DFT results

The (100) surface of Fr2SnI4 (I4/mmm) (6.1 Å film) was studied in PBEsol, where its ionization energy equals 4.69 eV. Within r2SCAN, a TiTaC(11-20) slab (P3m1, no. 156) (film 4.6 angstroms in thickness) is found to have a mean distance to the nearest neighbour of 2.048 Å, a distance between the film's outermost nuclei of 2.998 Å and a shortest distance between two atoms of 2.013 Å. A neutral missing B atom in BaRu2BP (I4mm, no. 107) (calculated in a cell of 25 atoms) was studied in r2SCAN, where its mean outward shift of the defect site's first shell of neighbours equals 0.044 Å and its largest shift of a host atom equals 0.050 Å. Substitutional Al on the Pb site (site 1 of 5) in Pb5Sn2S5Se2 (Cm, no. 8) (1-in-15 replacement) was studied in PET-MAD-S 1.6 (machine-learned potential), where its substitution energy equals -0.13 eV.